CsKH2I4 in I422 was studied in DFT (r2SCAN), where its cell volume per atom equals 39.5 Å^3/atom. Co$_{2}$MgMn in P4/mmm, tetragonal was studied in hybrid DFT (HSE06) (remark: doubtful: it relaxed to a cell whose proportions differ from the given one's by over 8%), where its cell volume per atom equals 15.4 Å^3/atom. CoGaMnW in I4/mmm, tetragonal was studied in SG4, where its cell volume per atom equals 12.3 Å^3/atom. Within mBEEF, ordered Hf$_{0.5}$Ti$_{0.5}$B$_{2}$ in P6/mmm, hexagonal is found to have a cell volume per atom of 9.1 Å^3/atom. Within vdW-DF3-opt2, BrCl$_{2}$I in P$\bar{1}$, triclinic is found to have a cell volume per atom of 31.2 Å^3/atom. GeP$_{2}$Sr in I$\bar{4}$2d, tetragonal was studied in r2SCAN-L, where its cell volume per atom equals 24.2 Å^3/atom. ordered Sn$_{0.125}$Si$_{0.875}$ in P3m1, trigonal (+3.6% isotropic strain within the (0001) plane) was studied in PET-MAD-S 1.6 (machine-learned potential), where its cell volume per atom equals 23.1 Å^3/atom. Ca$_{4}$ClIN$_{2}$ in P$\bar{6}$m2, hexagonal (under uniaxial strain of -3% in the [11$\bar{2}$0] direction) was studied in DFT (LDA), where its cell volume per atom equals 19.2 Å^3/atom. BaBiO$_{6}$Pd in P312, trigonal was studied in TM, where its cell volume per atom equals 16.3 Å^3/atom. AgScSe$_{2}$ in R$\bar{3}$m, rhombohedral was studied in PET-OMat-S (machine-learned potential), where its cell volume per atom equals 27.0 Å^3/atom. Within DFT (r2SCAN), FeGeNi$_{2}$ in Fm$\bar{3}$m, cubic is found to have a cell volume per atom of 11.7 Å^3/atom. ordered Mg$_{0.4}$Cd$_{0.6}$Se in R$\bar{3}$m, rhombohedral was studied in DFT (r2SCAN), where its cell volume per atom equals 22.0 Å^3/atom. ordered In$_{0.5}$Al$_{0.5}$P in P3m1, trigonal (at 2 gigapascals) was studied in DFT (PBEsol), where its cell volume per atom equals 22.2 Å^3/atom. AsB$_{4}$P$_{3}$ in P6$_{3}$mc, hexagonal was studied in PET-MAD-S 1.6 (machine-learned potential), where its cell volume per atom equals 12.2 Å^3/atom. In4Al2AsPSb4 in C2 (at 2 GPa) was studied in DFT (LDA), where its cell volume per atom equals 28.5 Å^3/atom. Co$_{2}$MnPd$_{3}$Ti$_{3}$Zr$_{3}$ in Cmm2, orthorhombic was studied in DFT (r2SCAN), where its cell volume per atom equals 15.6 Å^3/atom.